Computed values

- CrMn2Si (Fm-3m): HSE06 theoretical energy gap 0.00 eV
- HfZr2C3 (P-3m1), (10-10) surface, 11.4 Å film: r2SCAN theoretical energy gap 0.00 eV